Simulation summary

According to RPBE//rev-vdW-DF2, cyclo[CCHCH(O)CHCHCH]* → cyclo[CCCH(O)CHCHCH]* + H* on Rh(211) has an activation barrier relative to the adsorbed reactant of 0.33 eV.
At the RPBE//rev-vdW-DF2 level, the reaction RuO(Cp)* → Ru(Cp)* + O* on Ru(10-15) shows an activation barrier relative to the adsorbed reactant of 0.20 eV.
According to rev-vdW-DF2, the dissociation of adsorbed Al(CH3)Cl into adsorbed Al(CH3) and Cl on Mo(111) (remark: this method missed its lab check) has an activation barrier relative to the adsorbed reactant of 0.21 eV.
At the rev-vdW-DF2 level, SiH3CH3* → SiH2CH3* + H* on the Si-terminated CoSi2(111) surface (remark: this method missed its lab check) shows an activation barrier relative to the adsorbed reactant of 0.40 eV and an apparent activation energy relative to the gas-phase reactant of 0.12 eV.
According to RPBE//rev-vdW-DF2, the dissociation of adsorbed HCOO into adsorbed HCO and O on Cu(111) has an activation barrier relative to the adsorbed reactant of 2.23 eV.
At the r2SCAN+rVV10//rev-vdW-DF2 level, BBB* → B2* + B* on the Si-terminated TaSi2(10-12) surface (remark: the same calculation in rev-vdW-DF2 missed its lab check; the surface itself rearranges; the saddle has no imaginary mode on a rigid slab) shows an activation barrier relative to the adsorbed reactant of 0.47 eV.
According to optB88-vdW//rev-vdW-DF2, TaHCl4* → TaCl4* + H* on the Al-terminated Al3Ta(110) surface (remark: the same calculation in rev-vdW-DF2 missed its lab check) has an activation barrier relative to the adsorbed reactant of 0.34 eV.
According to optB88-vdW//rev-vdW-DF2, the dissociation of adsorbed CH3CH2CH into adsorbed CH3CH2C and H on Ir(111) (remark: the same calculation in rev-vdW-DF2 missed its lab check; the saddle is mainly another motion than the bond's breaking) has an activation barrier relative to the adsorbed reactant of 0.05 eV.
According to r2SCAN+rVV10//rev-vdW-DF2, C2H5* → C2H4* + H* on Al-terminated θ-CuAl2(001) with 10.9 O/nm² preadsorbed (A = 1.46 nm²) (remark: the same calculation in rev-vdW-DF2 missed its lab check on clean surfaces' barriers; the surface itself rearranges; an adsorbed state may be short-lived; the layer has a lower arrangement that the search missed; may include a further rebuilding of the surface) has an activation barrier relative to the adsorbed reactant of 1.41 eV.
At the optB88-vdW//rev-vdW-DF2 level, Al(CH3)BrCl* → Al(CH3)Br* + Cl* on the Al-terminated Al3Ti(110) surface (remark: the same calculation in rev-vdW-DF2 missed its lab check) shows an activation barrier relative to the adsorbed reactant of 0.22 eV and an apparent activation energy relative to the gas-phase reactant of -1.58 eV.
At the RPBE//rev-vdW-DF2 level, the fragmentation of cyclo[CH(SiH)CHCHCHCH] into cyclopentadienyl and SiH (all species adsorbed) on the Si-terminated (10-11) plane of MoSi2 in its hexagonal phase shows an activation barrier relative to the adsorbed reactant of 0.81 eV.